Computed values

Al4AsP3 (space group Amm2) by r2SCAN+rVV10 → ΔH_f -0.69 eV atom⁻¹